| crystal | symmetry | system | method | result |
|---|---|---|---|---|
| HfPt2Se8Sn | P2/m | - | HLE16 | theoretical widest gap near the Fermi level 0.514 eV; theoretical gap between filled and empty levels 0.514 eV |
| HfO6Si2 | C2/c | - | DD-r2SCANH | theoretical widest gap near the Fermi level 9.463 eV; theoretical gap between filled and empty levels 9.463 eV |
| 2H-MoS2 | P63/mmc | - | DD-RSH-CAM | theoretical widest gap near the Fermi level 1.437 eV; theoretical gap between filled and empty levels 1.437 eV |
| FeLiO4Si | Pc | V_O^{0} center (site 3 of 4), 28 atoms per supercell | r2SCAN | theoretical widest gap near the Fermi level 1.180 eV |
| ordered In0.875Ga0.125As0.875Sb0.125 | Cm | - | HSE06 | theoretical widest gap near the Fermi level 0.359 eV; theoretical gap between filled and empty levels 0.359 eV |
| CaO8P2Sr2 | R-3m | Ge_P center, 1 out of 8 | r2SCAN | theoretical widest gap near the Fermi level 6.111 eV; theoretical gap between filled and empty levels 0.000 eV |
| Ga7Te10 | R32 | substitutional Au impurity at the Te site (site 2 of 5), 1 out of 20 | HSE06 | theoretical widest gap near the Fermi level 1.082 eV; theoretical gap between filled and empty levels 0.000 eV |
| InGa5Al2N8 | P3m1 | neutral Al interstitial, 48-atom cell | r2SCAN+D4 | theoretical widest gap near the Fermi level 0.840 eV; theoretical gap between filled and empty levels 0.000 eV |